Simulation summary

We ran MACE-MPA-0 (machine-learned potential) on In5 Mg2 O2 Y1 (space group I4/mmm) (remark: doubtful: the cell and its end members may not have kept one structure) and found that its ΔH_mix relative to MgY₃O (Pm3̄m) and MgIn₃O (Pm3̄m) is -103.4 meV/atom.